Relaxed structures from a DFT study of In in place of Al at the 180° domain wall on (21-30) in wurtzite AlN

They can include metastable forms and reference structures, such as a clean host or a free molecule. Learned potentials proposed many of the starting structures, and made any amorphous part.

The defect with the wall at one place (Al161InN162), relaxed in r2SCAN+rVV10:
324
Lattice="14.9181 0 0 0 8.2116 0 -0.0002 2.931 27.5021" pbc="T T T"
N 2.646 0.241 0.374
N 7.617 0.241 0.375
N 12.589 0.241 0.376
Al 4.56 0.252 0.38
Al 9.531 0.252 0.381
Al 14.504 0.252 0.38
N 0.158 1.983 0.713
Al 2.073 1.971 0.716
N 5.131 1.984 0.713
Al 7.046 1.971 0.717
N 10.102 1.983 0.715
Al 12.017 1.971 0.717
N 2.642 5.528 1.394
Al 4.562 5.53 1.403
N 7.614 5.527 1.396
Al 9.533 5.529 1.404
N 12.586 5.527 1.396
Al 14.506 5.53 1.402
N 0.172 7.278 1.707
Al 2.058 7.273 1.699
N 5.145 7.279 1.709
Al 7.031 7.273 1.701
N 10.116 7.279 1.71
Al 12.002 7.272 1.701
N 2.656 2.591 2.385
Al 4.546 2.589 2.381
N 7.628 2.59 2.387
Al 9.518 2.588 2.383
N 12.6 2.59 2.387
Al 14.491 2.589 2.379
N 0.17 4.341 2.72
Al 2.061 4.347 2.716
N 5.143 4.342 2.725
Al 7.034 4.347 2.72
N 10.114 4.341 2.727
Al 12.005 4.346 2.719
N 2.652 7.868 3.396
Al 4.548 7.869 3.402
N 7.624 7.867 3.399
Al 9.52 7.869 3.404
N 12.596 7.867 3.398
Al 14.493 7.869 3.4
N 0.166 1.414 3.732
Al 2.063 1.413 3.736
N 5.139 1.415 3.737
Al 7.036 1.413 3.74
N 10.111 1.415 3.739
Al 12.008 1.412 3.739
N 2.654 4.933 4.411
Al 4.55 4.932 4.417
N 7.625 4.932 4.416
Al 9.521 4.931 4.419
N 12.596 4.931 4.415
Al 14.493 4.932 4.409
N 0.166 6.69 4.746
Al 2.065 6.692 4.747
N 5.139 6.692 4.751
Al 7.038 6.692 4.751
N 10.111 6.691 4.753
Al 12.009 6.691 4.751
N 2.654 2.001 5.427
Al 4.551 2.001 5.429
N 7.626 2 5.431
Al 9.523 1.999 5.431
N 12.597 2 5.43
Al 14.495 1.999 5.422
N 0.167 3.758 5.751
Al 2.065 3.76 5.761
N 5.141 3.759 5.767
Al 7.038 3.76 5.769
N 10.111 3.758 5.77
Al 12.007 3.758 5.767
N 2.653 7.28 6.441
Al 4.551 7.279 6.444
N 7.626 7.279 6.445
Al 9.523 7.278 6.447
N 12.598 7.277 6.446
Al 14.496 7.277 6.438
N 0.167 0.824 6.771
Al 2.064 0.827 6.778
N 5.14 0.827 6.782
Al 7.037 0.826 6.783
N 10.113 0.826 6.784
Al 12.01 0.825 6.783
N 2.658 4.349 7.449
Al 14.493 4.346 7.434
Al 4.553 4.348 7.457
N 7.627 4.347 7.461
Al 9.523 4.346 7.462
N 12.595 4.344 7.461
N 0.166 6.098 7.786
Al 2.066 6.105 7.792
N 5.142 6.106 7.798
Al 7.039 6.106 7.799
N 10.111 6.105 7.801
Al 12.007 6.103 7.799
N 2.654 1.417 8.471
Al 4.552 1.415 8.474
N 7.628 1.413 8.475
Al 9.524 1.412 8.477
N 12.599 1.411 8.477
Al 14.499 1.411 8.461
N 0.169 3.177 8.77
Al 2.068 3.179 8.8
N 5.145 3.173 8.808
Al 7.039 3.172 8.813
N 10.11 3.172 8.816
Al 12.007 3.17 8.817
N 2.656 6.692 9.485
Al 4.554 6.694 9.49
N 7.628 6.693 9.493
Al 9.524 6.69 9.496
N 12.595 6.684 9.496
Al 14.496 6.679 9.477
N 0.169 8.428 9.796
Al 2.067 8.449 9.818
Al 12.004 8.447 9.827
N 5.144 8.454 9.825
Al 7.037 8.453 9.826
N 10.109 8.451 9.831
Al 14.494 3.768 10.449
N 2.679 3.776 10.484
Al 4.567 3.769 10.498
N 7.616 3.758 10.509
Al 9.512 3.759 10.506
N 12.596 3.75 10.517
N 0.167 5.519 10.848
Al 2.071 5.523 10.842
N 5.146 5.526 10.846
Al 7.037 5.519 10.844
N 10.104 5.516 10.855
Al 12.002 5.51 10.851
N 2.682 9.034 11.51
Al 4.565 9.034 11.525
N 7.619 9.042 11.523
Al 9.508 9.035 11.526
N 12.597 9.035 11.524
Al 14.491 9.02 11.476
N 0.246 2.526 11.652
Al 2.109 2.58 11.812
N 5.135 2.589 11.865
Al 7.033 2.587 11.874
N 10.088 2.579 11.853
Al 11.973 2.572 11.87
N 2.68 6.128 12.528
Al 4.56 6.122 12.543
N 7.618 6.104 12.544
N 12.597 6.095 12.549
Al 14.485 6.163 12.535
Al 9.503 6.112 12.553
N 0.154 7.903 12.845
Al 2.078 7.872 12.844
Al 12.007 7.85 12.856
N 5.135 7.865 12.861
Al 7.05 7.857 12.855
N 10.086 7.859 12.856
N 2.604 3.197 13.533
Al 4.546 3.203 13.536
N 7.617 3.185 13.545
Al 9.547 3.196 13.545
In 14.61 3.191 13.535
N 12.425 3.147 13.585
N 5.117 4.933 13.883
Al 7.044 4.917 13.88
N 10.071 4.946 13.891
Al 11.98 4.918 13.886
Al 2.119 4.979 13.889
N 0.23 5.139 13.912
N 2.167 8.446 14.638
N 12.095 8.417 14.645
Al 5.231 8.47 14.639
N 7.145 8.454 14.637
Al 10.186 8.452 14.644
Al 0.251 8.412 14.665
Al 12.635 1.939 15.015
Al 2.734 1.971 14.981
N 4.645 1.991 14.971
Al 7.719 1.973 14.979
N 9.629 1.98 14.983
N 14.536 1.856 15.133
Al 0.293 5.548 15.714
N 2.216 5.529 15.688
Al 5.22 5.53 15.668
N 7.138 5.525 15.659
Al 10.185 5.528 15.676
N 12.106 5.513 15.667
Al 2.769 7.283 15.98
N 4.652 7.288 15.975
Al 7.721 7.271 15.969
N 9.605 7.276 15.983
Al 12.699 7.254 15.978
N 14.586 7.262 16.017
Al 5.242 2.586 16.647
Al 0.265 2.564 16.709
N 2.158 2.586 16.66
N 7.13 2.585 16.651
Al 10.202 2.585 16.66
N 12.086 2.582 16.684
Al 2.767 4.339 17.004
N 4.654 4.338 16.998
Al 7.718 4.345 16.987
N 9.607 4.339 16.999
Al 12.696 4.336 16.99
N 14.596 4.33 16.999
Al 0.264 7.869 17.696
N 2.164 7.868 17.676
Al 5.242 7.868 17.675
N 7.135 7.863 17.669
Al 10.209 7.865 17.675
N 12.106 7.859 17.674
Al 2.754 9.623 18.018
N 4.65 9.627 18.008
Al 7.721 9.621 18.01
N 9.615 9.621 18.015
Al 12.693 9.616 18.028
N 14.59 9.616 18.06
Al 0.265 4.924 18.7
N 2.163 4.926 18.694
Al 5.242 4.929 18.691
N 7.135 4.929 18.687
Al 10.211 4.927 18.689
N 12.109 4.925 18.689
Al 2.75 6.689 19.026
N 4.649 6.689 19.022
Al 7.724 6.689 19.022
N 9.622 6.687 19.025
Al 12.695 6.685 19.027
N 14.595 6.682 19.036
Al 0.267 10.206 19.732
N 2.166 10.21 19.711
Al 5.238 10.21 19.703
N 7.134 10.209 19.703
Al 10.208 10.207 19.707
N 12.104 10.206 19.716
Al 2.753 3.757 20.047
N 4.65 3.757 20.042
Al 7.725 3.757 20.039
N 9.621 3.755 20.042
Al 12.695 3.754 20.044
N 14.594 3.754 20.051
Al 0.265 7.273 20.727
N 2.164 7.275 20.72
Al 5.239 7.275 20.717
N 7.136 7.275 20.716
Al 10.211 7.274 20.718
N 12.108 7.274 20.721
Al 2.754 9.034 21.061
N 4.651 9.034 21.056
Al 7.724 9.034 21.056
N 9.62 9.033 21.059
Al 12.697 9.032 21.064
N 14.595 9.03 21.075
Al 0.265 4.343 21.741
N 2.163 4.343 21.737
Al 5.24 4.342 21.734
N 7.136 4.343 21.732
Al 10.211 4.341 21.734
N 12.108 4.342 21.736
Al 2.753 6.102 22.073
N 4.651 6.101 22.07
Al 7.725 6.102 22.07
N 9.622 6.101 22.071
Al 12.697 6.1 22.074
N 14.595 6.1 22.078
N 7.137 9.621 22.75
Al 0.266 9.62 22.762
N 2.165 9.622 22.754
Al 5.239 9.621 22.751
Al 10.21 9.62 22.752
N 12.108 9.621 22.756
Al 2.755 3.17 23.086
N 4.651 3.17 23.086
Al 7.727 3.17 23.082
N 9.623 3.169 23.087
Al 12.699 3.169 23.086
N 14.596 3.169 23.091
Al 0.267 6.688 23.767
N 2.165 6.687 23.765
Al 5.24 6.689 23.761
N 7.137 6.686 23.762
Al 10.212 6.688 23.762
N 12.109 6.686 23.766
Al 2.756 8.444 24.101
N 4.652 8.446 24.103
Al 7.728 8.444 24.098
N 9.623 8.445 24.105
Al 12.7 8.443 24.102
N 14.597 8.444 24.11
Al 0.269 3.755 24.785
N 2.161 3.76 24.777
Al 5.243 3.755 24.782
N 7.133 3.76 24.775
Al 10.214 3.754 24.782
N 12.105 3.759 24.778
Al 2.758 5.513 25.12
N 4.648 5.511 25.114
Al 7.73 5.513 25.119
N 9.62 5.51 25.115
Al 12.702 5.512 25.121
N 14.593 5.51 25.117
Al 0.273 9.04 25.804
N 2.159 9.034 25.794
Al 5.246 9.04 25.8
N 7.132 9.034 25.792
Al 10.217 9.04 25.801
N 12.103 9.034 25.795
Al 2.743 10.783 26.099
N 4.663 10.785 26.105
Al 7.715 10.783 26.098
N 9.634 10.785 26.106
Al 12.686 10.783 26.099
N 14.607 10.785 26.107
Al 0.258 6.13 26.786
N 2.173 6.118 26.788
Al 5.231 6.13 26.784
N 7.146 6.118 26.787
Al 10.202 6.13 26.785
N 12.117 6.117 26.789
Al 2.745 7.849 27.121
Al 7.717 7.849 27.121
Al 12.688 7.848 27.122
N 4.66 7.86 27.126
N 9.631 7.86 27.128
N 14.603 7.859 27.127

The defect with the wall at one place (Al161InN162), relaxed in r2SCAN+rVV10:
324
Lattice="14.9181 0 0 0 8.2116 0 -0.0002 2.931 27.5021" pbc="T T T"
N 2.645 0.241 0.375
N 7.618 0.24 0.375
N 12.589 0.241 0.374
Al 4.56 0.253 0.381
Al 9.532 0.253 0.381
Al 14.504 0.253 0.379
N 0.158 1.983 0.712
Al 2.072 1.971 0.717
N 5.131 1.984 0.715
Al 7.046 1.971 0.717
N 10.102 1.984 0.714
Al 12.017 1.971 0.716
N 2.642 5.528 1.396
Al 4.561 5.53 1.405
N 7.613 5.527 1.397
Al 9.533 5.53 1.405
N 12.585 5.527 1.395
Al 14.505 5.53 1.402
N 0.171 7.278 1.707
Al 2.057 7.273 1.7
N 5.144 7.279 1.71
Al 7.03 7.272 1.701
N 10.116 7.279 1.71
Al 12.002 7.272 1.7
N 2.655 2.59 2.387
Al 4.545 2.588 2.383
N 7.627 2.59 2.388
Al 9.517 2.588 2.383
N 12.599 2.59 2.386
Al 14.49 2.588 2.38
N 0.168 4.341 2.721
Al 2.06 4.346 2.718
N 5.142 4.341 2.727
Al 7.032 4.346 2.72
N 10.113 4.341 2.727
Al 12.004 4.346 2.718
N 2.65 7.867 3.397
Al 4.546 7.869 3.403
N 7.622 7.867 3.399
Al 9.518 7.868 3.404
N 12.594 7.866 3.397
Al 14.491 7.868 3.4
N 0.163 1.414 3.734
Al 2.061 1.412 3.738
N 5.136 1.415 3.739
Al 7.033 1.412 3.74
N 10.108 1.414 3.739
Al 12.006 1.412 3.738
N 2.651 4.931 4.413
Al 4.546 4.931 4.418
N 7.622 4.931 4.417
Al 9.518 4.931 4.419
N 12.594 4.931 4.414
Al 14.491 4.931 4.41
N 0.163 6.69 4.746
Al 2.062 6.691 4.748
Al 12.007 6.691 4.749
N 5.136 6.691 4.752
Al 7.035 6.691 4.751
N 10.108 6.691 4.752
N 2.65 1.999 5.429
Al 4.547 1.999 5.431
N 7.622 1.999 5.432
Al 9.519 1.998 5.431
N 12.594 1.999 5.43
Al 14.492 1.998 5.424
N 0.163 3.757 5.754
Al 2.061 3.759 5.764
N 5.137 3.758 5.769
Al 7.033 3.758 5.769
N 10.107 3.757 5.769
Al 12.004 3.758 5.765
N 2.649 7.278 6.442
Al 4.546 7.278 6.444
N 7.622 7.278 6.445
Al 9.519 7.278 6.446
N 12.594 7.277 6.444
Al 14.492 7.277 6.439
N 0.162 0.824 6.774
Al 2.06 0.826 6.781
N 5.135 0.825 6.784
Al 7.032 0.825 6.784
N 10.108 0.825 6.785
Al 12.006 0.825 6.782
Al 14.49 4.345 7.439
N 2.651 4.346 7.455
Al 4.547 4.345 7.46
N 7.622 4.345 7.462
Al 9.518 4.345 7.461
N 12.591 4.344 7.458
N 0.162 6.098 7.786
Al 2.06 6.103 7.794
N 5.136 6.104 7.797
Al 7.032 6.104 7.797
N 10.107 6.104 7.799
Al 12.003 6.103 7.796
N 2.647 1.413 8.475
Al 4.545 1.412 8.476
N 7.622 1.412 8.477
Al 9.518 1.412 8.477
N 12.593 1.411 8.476
Al 14.494 1.41 8.465
N 0.163 3.176 8.778
Al 2.062 3.175 8.808
N 5.137 3.171 8.812
Al 7.03 3.171 8.813
N 10.104 3.172 8.817
Al 12.002 3.171 8.811
N 2.649 6.689 9.486
Al 4.545 6.691 9.489
N 7.622 6.691 9.489
Al 9.518 6.689 9.492
N 12.591 6.686 9.491
Al 14.491 6.68 9.476
N 0.163 8.429 9.802
Al 2.062 8.447 9.826
N 5.136 8.45 9.826
Al 7.03 8.449 9.828
N 10.104 8.448 9.832
Al 12.002 8.447 9.828
N 2.667 3.769 10.496
Al 4.557 3.763 10.506
N 7.608 3.76 10.508
Al 9.502 3.761 10.506
N 12.589 3.756 10.51
Al 14.492 3.764 10.462
N 0.16 5.52 10.845
Al 2.064 5.521 10.845
N 5.138 5.523 10.844
Al 7.027 5.521 10.841
Al 11.998 5.516 10.845
N 10.1 5.518 10.852
N 2.668 9.025 11.518
Al 4.557 9.033 11.522
N 7.608 9.032 11.524
Al 9.501 9.033 11.521
N 12.587 9.037 11.523
Al 14.49 9.024 11.482
N 0.227 2.535 11.688
Al 2.095 2.576 11.832
Al 11.951 2.574 11.838
N 5.127 2.587 11.87
Al 7.026 2.582 11.864
N 10.066 2.58 11.855
N 2.671 6.12 12.531
Al 4.555 6.108 12.541
N 7.611 6.107 12.536
Al 9.496 6.11 12.545
N 12.589 6.108 12.542
Al 14.487 6.15 12.531
N 0.168 7.899 12.87
Al 2.067 7.871 12.884
N 5.145 7.862 12.879
Al 7.024 7.86 12.884
N 10.099 7.865 12.884
Al 11.993 7.866 12.887
N 2.629 3.172 13.567
Al 4.533 3.178 13.572
N 7.619 3.167 13.56
Al 9.51 3.176 13.572
N 12.389 3.165 13.56
In 14.491 3.175 13.579
N 5.116 4.925 13.88
Al 7.045 4.918 13.869
N 10.044 4.942 13.887
Al 11.95 4.942 13.866
Al 2.112 4.96 13.883
N 0.219 5.113 13.903
N 2.672 8.449 14.558
Al 14.505 8.43 14.578
Al 4.58 8.472 14.557
N 7.593 8.456 14.562
Al 9.504 8.469 14.561
N 12.583 8.457 14.563
Al 2.113 1.963 14.932
N 5.122 2.002 14.905
Al 7.043 1.986 14.897
N 10.05 1.987 14.922
Al 11.952 1.958 14.909
N 0.228 1.863 15.043
N 2.212 5.523 15.682
Al 5.232 5.529 15.662
N 7.145 5.513 15.652
Al 10.176 5.532 15.67
N 12.094 5.512 15.651
Al 0.296 5.556 15.699
Al 7.702 7.247 16.001
Al 12.678 7.238 16.005
Al 2.771 7.257 16.009
N 4.683 7.268 16.001
N 9.619 7.266 16
N 14.587 7.251 16.031
Al 0.297 2.58 16.743
N 2.218 2.601 16.707
Al 5.229 2.593 16.69
N 7.148 2.587 16.678
Al 10.181 2.595 16.698
N 12.106 2.585 16.675
Al 2.785 4.344 17.006
N 4.666 4.347 17.002
Al 7.723 4.336 16.987
N 9.608 4.345 17
Al 12.705 4.33 16.971
N 14.601 4.334 16.989
Al 0.273 7.872 17.681
N 2.168 7.873 17.676
Al 5.254 7.864 17.676
N 7.14 7.864 17.678
Al 10.211 7.867 17.67
N 12.102 7.867 17.674
Al 2.774 9.623 18.026
N 4.661 9.616 18.022
Al 7.727 9.622 18.01
N 9.616 9.618 18.022
Al 12.701 9.623 18.006
N 14.594 9.617 18.048
Al 0.271 4.933 18.693
N 2.17 4.935 18.694
Al 5.251 4.936 18.697
N 7.143 4.932 18.688
Al 10.219 4.933 18.689
N 12.117 4.928 18.675
Al 2.757 6.692 19.032
N 4.655 6.692 19.03
Al 7.733 6.688 19.03
N 9.629 6.691 19.027
Al 12.701 6.688 19.024
N 14.601 6.69 19.031
Al 0.273 10.207 19.728
N 2.171 10.209 19.716
Al 5.248 10.209 19.713
N 7.143 10.209 19.708
Al 10.216 10.207 19.71
N 12.112 10.207 19.705
Al 2.757 3.759 20.045
N 4.656 3.757 20.042
Al 7.731 3.757 20.039
N 9.629 3.757 20.04
Al 12.701 3.756 20.035
N 14.6 3.757 20.043
Al 0.27 7.276 20.724
N 2.168 7.279 20.723
Al 5.244 7.277 20.722
N 7.142 7.277 20.72
Al 10.217 7.276 20.719
N 12.114 7.275 20.717
Al 2.759 9.036 21.066
N 4.656 9.035 21.063
Al 7.731 9.036 21.059
N 9.627 9.034 21.061
Al 12.701 9.035 21.058
N 14.598 9.033 21.071
Al 0.27 4.344 21.736
N 2.168 4.345 21.736
Al 5.244 4.343 21.735
N 7.141 4.344 21.732
Al 10.217 4.343 21.733
N 12.114 4.343 21.729
Al 2.757 6.103 22.074
N 4.654 6.102 22.073
Al 7.73 6.102 22.072
N 9.627 6.101 22.071
Al 12.702 6.102 22.071
N 14.599 6.101 22.075
Al 0.269 9.621 22.76
N 2.168 9.623 22.757
Al 5.243 9.622 22.756
N 7.141 9.623 22.753
Al 10.215 9.622 22.754
N 12.113 9.622 22.752
Al 2.758 3.171 23.086
N 4.654 3.171 23.087
Al 7.731 3.171 23.083
N 9.627 3.171 23.086
Al 12.703 3.171 23.082
N 14.599 3.171 23.088
Al 0.27 6.689 23.765
N 2.168 6.688 23.766
Al 5.243 6.689 23.764
N 7.141 6.687 23.764
Al 10.216 6.689 23.762
N 12.113 6.686 23.763
Al 2.759 8.444 24.103
N 4.655 8.446 24.106
Al 7.731 8.444 24.1
N 9.627 8.446 24.105
Al 12.703 8.444 24.099
N 14.599 8.445 24.108
Al 0.271 3.756 24.783
N 2.163 3.761 24.778
Al 5.245 3.756 24.783
N 7.136 3.76 24.776
Al 10.217 3.755 24.782
N 12.108 3.76 24.774
Al 2.76 5.513 25.121
N 4.65 5.511 25.116
Al 7.732 5.513 25.12
N 9.622 5.511 25.115
Al 12.705 5.513 25.119
N 14.595 5.511 25.116
Al 0.274 9.04 25.803
N 2.16 9.035 25.795
Al 5.247 9.041 25.803
N 7.133 9.034 25.793
Al 10.219 9.04 25.802
N 12.105 9.034 25.793
Al 2.744 10.784 26.099
N 4.664 10.786 26.107
Al 7.716 10.783 26.098
N 9.636 10.786 26.106
Al 12.688 10.783 26.097
N 14.608 10.786 26.106
Al 0.259 6.131 26.785
N 2.174 6.118 26.789
Al 5.232 6.131 26.786
N 7.147 6.118 26.788
Al 10.204 6.131 26.785
N 12.118 6.117 26.787
Al 2.746 7.849 27.123
Al 7.718 7.849 27.122
Al 12.689 7.849 27.121
N 4.66 7.861 27.128
N 9.632 7.861 27.128
N 14.603 7.86 27.127

The defect with the wall at one place (Al161InN162), relaxed in r2SCAN+rVV10:
324
Lattice="14.9181 0 0 0 8.2116 0 -0.0002 2.931 27.5021" pbc="T T T"
N 2.646 0.241 0.375
N 7.618 0.24 0.375
N 12.59 0.24 0.374
Al 4.56 0.253 0.381
Al 9.532 0.252 0.381
Al 14.504 0.252 0.38
N 0.158 1.983 0.713
Al 2.073 1.971 0.717
N 5.131 1.984 0.715
Al 7.046 1.97 0.718
N 10.103 1.984 0.715
Al 12.017 1.97 0.716
N 2.642 5.527 1.396
Al 4.561 5.53 1.405
N 7.614 5.527 1.397
Al 9.533 5.529 1.404
N 12.585 5.527 1.395
Al 14.506 5.53 1.401
N 0.171 7.278 1.708
Al 2.058 7.272 1.7
N 5.144 7.279 1.71
Al 7.03 7.272 1.702
N 10.116 7.279 1.71
Al 12.002 7.272 1.7
N 2.655 2.59 2.387
Al 4.545 2.588 2.383
N 7.627 2.59 2.389
Al 9.517 2.588 2.383
N 12.599 2.59 2.387
Al 14.49 2.588 2.38
N 0.169 4.341 2.721
Al 2.06 4.346 2.718
N 5.142 4.341 2.726
Al 7.033 4.346 2.72
N 10.113 4.341 2.727
Al 12.004 4.346 2.718
N 2.65 7.866 3.397
Al 4.546 7.868 3.404
N 7.623 7.866 3.399
Al 9.519 7.868 3.404
N 12.595 7.866 3.398
Al 14.491 7.868 3.4
N 0.164 1.413 3.734
Al 2.062 1.412 3.738
N 5.137 1.414 3.739
Al 7.034 1.412 3.741
N 10.109 1.414 3.74
Al 12.006 1.412 3.739
N 2.651 4.931 4.413
Al 4.547 4.931 4.418
N 7.623 4.931 4.417
Al 9.519 4.93 4.419
N 12.595 4.931 4.414
Al 14.491 4.931 4.41
N 0.163 6.689 4.747
Al 2.063 6.691 4.749
N 5.137 6.69 4.752
Al 7.035 6.691 4.752
N 10.109 6.69 4.753
Al 12.007 6.691 4.75
N 2.65 1.999 5.43
Al 4.548 1.999 5.431
N 7.623 1.999 5.433
Al 9.52 1.998 5.432
N 12.595 1.998 5.43
Al 14.493 1.998 5.424
N 0.164 3.757 5.753
Al 2.062 3.758 5.764
N 5.138 3.757 5.768
Al 7.034 3.758 5.769
N 10.108 3.757 5.769
Al 12.005 3.758 5.765
N 2.649 7.277 6.443
Al 4.547 7.277 6.445
N 7.623 7.277 6.446
Al 9.52 7.277 6.446
N 12.594 7.276 6.445
Al 14.493 7.276 6.44
N 0.163 0.823 6.775
Al 2.061 0.825 6.782
N 5.136 0.824 6.784
Al 7.033 0.825 6.785
N 10.109 0.825 6.786
Al 12.007 0.824 6.783
Al 14.49 4.344 7.438
N 2.652 4.346 7.454
Al 4.548 4.345 7.46
N 7.622 4.345 7.461
Al 9.519 4.344 7.46
N 12.592 4.344 7.457
N 0.162 6.098 7.788
Al 2.061 6.102 7.795
N 5.137 6.104 7.799
Al 7.034 6.104 7.799
N 10.108 6.103 7.8
Al 12.004 6.102 7.798
N 2.648 1.412 8.476
Al 4.546 1.412 8.477
N 7.622 1.411 8.478
Al 9.518 1.411 8.478
N 12.594 1.41 8.477
Al 14.495 1.409 8.466
N 0.164 3.175 8.776
Al 2.063 3.174 8.807
N 5.138 3.17 8.811
Al 7.031 3.17 8.812
N 10.105 3.172 8.815
Al 12.003 3.17 8.81
N 2.65 6.688 9.487
Al 4.546 6.691 9.491
N 7.623 6.691 9.492
Al 9.519 6.689 9.493
N 12.592 6.685 9.494
Al 14.492 6.679 9.479
N 0.164 8.428 9.804
Al 2.063 8.446 9.828
N 5.137 8.449 9.829
Al 7.031 8.449 9.829
N 10.105 8.448 9.834
Al 12.003 8.446 9.829
N 2.668 3.769 10.493
Al 4.558 3.763 10.504
N 7.609 3.76 10.506
Al 9.502 3.76 10.503
N 12.59 3.755 10.508
Al 14.492 3.763 10.458
N 0.161 5.517 10.849
Al 2.067 5.519 10.848
N 5.139 5.522 10.845
Al 7.03 5.52 10.845
N 10.102 5.516 10.852
Al 12.001 5.514 10.852
N 2.669 9.025 11.521
Al 4.559 9.032 11.527
N 7.608 9.034 11.527
Al 9.502 9.031 11.525
N 12.588 9.039 11.525
Al 14.492 9.021 11.486
N 0.23 2.534 11.68
Al 2.097 2.578 11.83
Al 11.95 2.578 11.838
N 5.128 2.589 11.867
Al 7.028 2.587 11.864
N 10.066 2.581 11.851
N 2.665 6.113 12.534
Al 4.556 6.109 12.538
N 7.61 6.102 12.542
Al 9.502 6.11 12.541
N 12.589 6.101 12.549
Al 14.493 6.15 12.535
N 0.162 7.902 12.879
Al 2.066 7.869 12.882
N 5.139 7.864 12.888
Al 7.026 7.859 12.881
N 10.097 7.867 12.887
Al 11.996 7.864 12.88
N 2.627 3.174 13.562
Al 4.536 3.171 13.567
N 7.618 3.173 13.559
Al 9.515 3.17 13.567
N 12.386 3.169 13.557
In 14.492 3.173 13.563
N 5.133 4.928 13.899
Al 7.026 4.926 13.903
N 10.069 4.945 13.906
Al 11.948 4.949 13.911
Al 2.097 4.965 13.915
N 0.233 5.117 13.937
N 2.673 8.434 14.583
Al 4.553 8.45 14.589
N 7.614 8.443 14.578
Al 9.495 8.447 14.591
N 12.592 8.444 14.581
Al 14.487 8.416 14.613
Al 2.108 1.969 14.924
N 5.117 1.993 14.898
Al 7.045 1.987 14.887
N 10.046 1.981 14.915
Al 11.953 1.963 14.9
N 0.217 1.868 15.034
N 2.671 5.54 15.595
Al 4.578 5.548 15.583
N 7.596 5.528 15.582
Al 9.507 5.548 15.583
N 12.583 5.523 15.577
Al 14.502 5.566 15.61
Al 2.077 7.264 15.926
N 5.136 7.282 15.926
Al 7.041 7.265 15.918
N 10.093 7.274 15.923
Al 12.008 7.257 15.917
N 0.159 7.272 15.96
Al 0.294 2.585 16.735
N 2.21 2.598 16.699
Al 5.23 2.596 16.68
N 7.144 2.579 16.671
Al 10.178 2.597 16.688
N 12.098 2.575 16.671
Al 2.769 4.328 17.026
N 4.682 4.334 17.017
Al 7.703 4.315 17.017
N 9.62 4.333 17.014
Al 12.684 4.302 17.01
N 14.603 4.317 17.015
Al 0.264 7.883 17.723
N 2.185 7.88 17.705
Al 5.233 7.873 17.707
N 7.153 7.868 17.697
Al 10.197 7.875 17.705
N 12.119 7.869 17.692
Al 2.776 9.62 18.02
N 4.659 9.623 18.018
Al 7.728 9.615 18.004
N 9.613 9.622 18.019
Al 12.704 9.615 18.002
N 14.591 9.623 18.047
Al 0.274 4.934 18.686
N 2.166 4.94 18.692
Al 5.251 4.935 18.69
N 7.139 4.934 18.693
Al 10.216 4.933 18.682
N 12.108 4.93 18.682
Al 2.761 6.695 19.027
N 4.652 6.687 19.032
Al 7.733 6.69 19.024
N 9.623 6.686 19.029
Al 12.703 6.688 19.019
N 14.595 6.685 19.035
Al 0.273 10.214 19.728
N 2.171 10.213 19.712
Al 5.248 10.215 19.712
N 7.143 10.212 19.704
Al 10.216 10.212 19.709
N 12.111 10.21 19.701
Al 2.758 3.761 20.046
N 4.655 3.761 20.043
Al 7.732 3.757 20.044
N 9.628 3.76 20.04
Al 12.701 3.756 20.039
N 14.6 3.762 20.045
Al 0.27 7.275 20.727
N 2.168 7.277 20.723
Al 5.246 7.277 20.724
N 7.142 7.276 20.72
Al 10.217 7.275 20.722
N 12.113 7.274 20.717
Al 2.757 9.037 21.061
N 4.656 9.036 21.059
Al 7.729 9.036 21.056
N 9.627 9.034 21.058
Al 12.7 9.035 21.055
N 14.599 9.033 21.067
Al 0.27 4.346 21.737
N 2.167 4.346 21.736
Al 5.243 4.344 21.735
N 7.141 4.345 21.734
Al 10.216 4.343 21.733
N 12.113 4.344 21.731
Al 2.757 6.104 22.074
N 4.654 6.103 22.074
Al 7.73 6.103 22.072
N 9.627 6.102 22.072
Al 12.701 6.103 22.071
N 14.599 6.102 22.076
N 12.113 9.622 22.75
Al 0.269 9.622 22.758
N 2.168 9.623 22.755
Al 5.242 9.623 22.753
N 7.141 9.623 22.75
Al 10.214 9.622 22.752
Al 2.758 3.172 23.085
N 4.654 3.171 23.087
Al 7.731 3.171 23.084
N 9.627 3.171 23.085
Al 12.703 3.171 23.082
N 14.599 3.171 23.087
Al 0.27 6.69 23.766
N 2.168 6.688 23.767
Al 5.243 6.69 23.764
N 7.141 6.687 23.765
Al 10.216 6.689 23.763
N 12.113 6.687 23.764
Al 2.759 8.445 24.101
N 4.655 8.447 24.105
Al 7.731 8.445 24.099
N 9.627 8.447 24.104
Al 12.703 8.445 24.098
N 14.599 8.446 24.107
Al 0.271 3.756 24.783
N 2.163 3.761 24.777
Al 5.245 3.756 24.783
N 7.136 3.76 24.776
Al 10.217 3.755 24.782
N 12.108 3.76 24.775
Al 2.76 5.514 25.121
N 4.65 5.511 25.116
Al 7.732 5.513 25.12
N 9.622 5.511 25.115
Al 12.704 5.513 25.119
N 14.595 5.511 25.116
Al 0.274 9.041 25.803
N 2.16 9.035 25.794
Al 5.247 9.041 25.802
N 7.133 9.034 25.793
Al 10.219 9.041 25.801
N 12.105 9.034 25.792
Al 2.744 10.784 26.099
N 4.664 10.786 26.107
Al 7.716 10.783 26.098
N 9.636 10.786 26.106
Al 12.688 10.783 26.097
N 14.608 10.786 26.106
Al 0.259 6.131 26.785
N 2.174 6.118 26.789
Al 5.232 6.131 26.786
N 7.147 6.117 26.789
Al 10.204 6.131 26.785
N 12.118 6.117 26.788
Al 2.746 7.849 27.122
Al 7.718 7.849 27.122
Al 12.689 7.849 27.12
N 4.66 7.861 27.128
N 9.632 7.861 27.127
N 14.604 7.86 27.126
